The germanium–fluorine complex (GeZr–FO) in m-ZrO2 (-1 charge state, on the oxygen site with 3 zirconium neighbors between 2.05 and 2.16 Å) was studied in DFT-r2SCAN, where its QTAIM charge of a single Zr atom 3.1 Å away from the defect centre equals 2.67 e, its Bader charge of one O atom 3.2 Å from the defect center (lower value of the 2 types at that distance) equals -1.37 e, its Bader charge of one O atom 3.2 Å from the defect center (higher value of the 2 types at that distance) equals -1.31 e, its QTAIM charge of a single O atom 3.3 Å away from the defect centre equals -1.34 e, its mean Bader charge on 2 Zr atoms at 3.4 Å from the defect centre equals 2.66 e and its QTAIM charge of a single O atom 3.5 Å away from the defect centre equals -1.36 e.